Simulation summary

| formula | space group | system | theory | result |
|---|---|---|---|---|
| PtPdSi2 | P4/mmm | - | PET-OMat-S (machine-learned potential) | formation enthalpy -0.25 eV per atom |
| BaAl2ZrO6 | P4/mmm | pressurized to 10 GPa | HSE06@PBE | computed minimum direct energy gap 4.099 eV |
| BaS | P6_3/mmc | - | DFT (LDA) | elastic stiffness constant C33 110.4 GPa; elastic stiffness constant C44 30.91 GPa; Poisson's ratio from the Hill-averaged bulk and shear moduli 0.285; polycrystalline P-wave velocity 4.240 km/s; vt (polycrystal) 2.327 km/s; Debye characteristic temperature from elastic data 246.8 K |
| ordered Ga0.75Al0.25Se0.75S0.25 | P3m1 | pressurized to 3 GPa | PBEsol+D3(BJ) | computed band gap 0.62 eV |